When an O atom (bonded to 1 In, 1 Ga and 2 Zn; 3.49 Å from the defect) at interstitial H (charge -1; as a hydroxyl; nearest metals Ga at 2.4 Å, In at 2.5 Å, In at 2.8 Å, In at 3.2 Å and Zn at 3.3 Å) in amorphous InGaZnO4 (cooled at 3 K/ps) is calculated with r2SCAN meta-GGA (remark: such values missed their lab check; a learned potential made the glass; it may ionize in a larger cell; metals trap two of the electrons, and in HSE06 such forms are almost never as stable as charge +1; includes a lasting rearrangement of the glass; the sign means little, as η is near 1), the C_Q(¹⁷O) is -2.96 MHz and the η (EFG) is 0.96. We ran HSE06 on r²SCAN geometries on an O atom (bonded to 3 In and 1 Ga at 2.09 to 2.32 Å) in amorphous InGaO_x (In/Ga = 2/1) (defect-free, melt-quenched sample 2) (remark: such values missed their lab check; a learned potential made the glass) and found that its C_Q(¹⁷O) is 1.47 MHz. We ran LAK on r²SCAN geometries on an O atom (bonded to 2 In and 1 Zn at 2.05 to 2.16 Å) in amorphous phase of In-Ga-Zn-O with 5:1:3 cation stoichiometry (defect-free, melt-quenched sample 1) (remark: such values missed their lab check; a learned potential made the glass; the sign means little, as η is near 1) and found that its C_Q(¹⁷O) is 3.74 MHz. When an O atom (bonded to 3 In at 2.00 to 2.09 Å) in amorphous InZnO_x (In/Zn = 5/1) (defect-free, melt-quenched sample 2) is calculated with r²SCAN with semicore states (remark: such values missed their lab check; a learned potential made the glass), the C_Q(¹⁷O) is 4.40 MHz. We ran LAK on r²SCAN geometries on an O atom (bonded to 1 In and 2 Ga; 2.27 Å from the defect) at interstitial H (charge -1; as H on metal; nearest metals Ga at 1.7 Å, In at 1.7 Å, Ga at 2.6 Å, In at 2.9 Å and In at 3.4 Å) in amorphous In-Ga oxide (In:Ga = 3:1) (remark: such values missed their lab check; a learned potential made the glass; usually not the lowest form at this charge; includes a lasting rearrangement of the glass) and found that its C_Q(¹⁷O) is 4.00 MHz. When an O atom (bonded to 1 In and 2 Zn; to 1 In and 3 Zn without the defect; 3.51 Å from the defect) at interstitial H (charge +1; as a hydroxyl; nearest metals Zn at 2.5 Å, In at 2.6 Å, Ga at 2.7 Å, In at 2.8 Å and Zn at 2.9 Å) in amorphous phase of In-Ga-Zn-O with 1:1:4 cation stoichiometry is calculated with LAK on r²SCAN geometries (remark: such values missed their lab check; a learned potential made the glass), the C_Q(¹⁷O) is 3.15 MHz. We ran HSE06 on r²SCAN geometries on an O atom (bonded to 2 Ga and 1 Zn; 3.07 Å from the defect) at interstitial H (charge -1; as H on metal; nearest metals Zn at 1.7 Å, In at 1.9 Å, Zn at 2.8 Å, Zn at 2.9 Å and Zn at 3.2 Å) in amorphous phase of In-Ga-Zn-O with 1:3:6 cation stoichiometry (remark: such values missed their lab check; a learned potential made the glass; usually not the lowest form at this charge) and found that its C_Q(¹⁷O) is 6.05 MHz. We ran r2SCAN meta-GGA on an O atom (neighbours Zn at 1.94 Å (which has 3 O), Zn at 1.96 Å (4 O), Zn at 2.11 Å (4 O), Zn at 2.26 Å (4 O); 2.72 Å from the defect) at an O vacancy (charge 0; the missing O was bonded to 1 In, 1 Ga and 2 Zn; nearest metals Ga at 1.7 Å, Zn at 1.7 Å, In at 1.8 Å, Zn at 2.3 Å and In at 3.4 Å) in amorphous phase of In-Ga-Zn-O with 1:1:2 cation stoichiometry (remark: such values missed their lab check; a learned potential made the glass) and found that its C_Q(¹⁷O) is 1.91 MHz and its η (EFG) is 0.74. We ran LAK on r²SCAN geometries on an O atom (bonded to 2 In and 1 Ga at 1.84 to 2.21 Å) in amorphous phase of In-Ga-Zn-O with 3:1:2 cation stoichiometry (defect-free, melt-quenched sample 2) (remark: such values missed their lab check; a learned potential made the glass; the sign means little, as η is near 1) and found that its C_Q(¹⁷O) is -3.45 MHz. We ran LAK on r²SCAN geometries on an O atom (bonded to 1 In, 1 Ga and 1 Zn; 2.84 Å from the defect) at an O vacancy (charge 0; the missing O was bonded to 1 In, 1 Ga and 1 Zn; nearest metals Ga at 1.5 Å, In at 1.7 Å, Zn at 2.0 Å, Ga at 3.1 Å and Zn at 3.5 Å) in amorphous In-Ga-Zn oxide (In:Ga:Zn = 2:1:1) (remark: such values missed their lab check; a learned potential made the glass) and found that its C_Q(¹⁷O) is 5.88 MHz. When an O atom (bonded to 1 In, 1 Ga and 1 Zn; 3.31 Å from the defect) at an O vacancy (charge +2; the missing O was bonded to 3 In and 1 Ga; nearest metals Ga at 1.6 Å, In at 2.1 Å, In at 2.5 Å, In at 2.8 Å and In at 3.3 Å) in amorphous phase of In-Ga-Zn-O with 4:1:1 cation stoichiometry is calculated with r2SCAN meta-GGA (remark: such values missed their lab check; a learned potential made the glass), the C_Q(¹⁷O) is 3.75 MHz and the η (EFG) is 0.66. When an O atom (bonded to 1 Ga and 3 Zn; 2.81 Å from the defect) at interstitial H (charge -1; as H on metal; nearest metals Zn at 1.6 Å, Zn at 1.8 Å, Zn at 2.6 Å, Ga at 2.9 Å and Zn at 3.2 Å) in amorphous GaZnO_x (Ga/Zn = 1/5) is calculated with r2SCAN meta-GGA (remark: such values missed their lab check; a learned potential made the glass; usually not the lowest form at this charge), the C_Q(¹⁷O) is -3.32 MHz and the η (EFG) is 0.61. When an O atom (bonded to 4 In; 3.42 Å from the defect) at interstitial H (charge -1; as H on metal; nearest metals In at 1.8 Å, In at 2.0 Å, Ga at 3.2 Å, In at 3.3 Å and Zn at 3.5 Å) in amorphous In-Ga-Zn oxide (In:Ga:Zn = 10:1:1) is calculated with HSE06 on r²SCAN geometries (remark: such values missed their lab check; a learned potential made the glass; usually not the lowest form at this charge), the C_Q(¹⁷O) is 2.93 MHz. When an O atom (bonded to 2 In, 1 Ga and 1 Zn; 2.40 Å from the defect) at an O vacancy holding one H (charge +1; as H on metal; the missing O was bonded to 2 In and 2 Ga; nearest metals In at 2.0 Å, Ga at 2.3 Å, In at 2.3 Å, Ga at 2.4 Å and In at 2.9 Å) in amorphous phase of In-Ga-Zn-O with 3:2:1 cation stoichiometry is calculated with LAK on r²SCAN geometries (remark: such values missed their lab check; a learned potential made the glass), the C_Q(¹⁷O) is 2.75 MHz. When an O atom (bonded to 1 In, 1 Ga and 1 Zn; 3.30 Å from the defect) at an O vacancy holding one H (charge -1; as H on metal; the missing O was bonded to 1 In and 2 Zn; nearest metals Zn at 1.9 Å, Zn at 2.2 Å, In at 2.4 Å, In at 2.8 Å and Zn at 3.1 Å) in amorphous In-Ga-Zn oxide (In:Ga:Zn = 2:1:3) is calculated with r2SCAN meta-GGA (remark: such values missed their lab check; a learned potential made the glass; it may ionize in a larger cell; metals trap two of the electrons, and in HSE06 such forms are almost never as stable as charge +1; the sign means little, as η is near 1), the C_Q(¹⁷O) is 4.52 MHz and the η (EFG) is 0.92.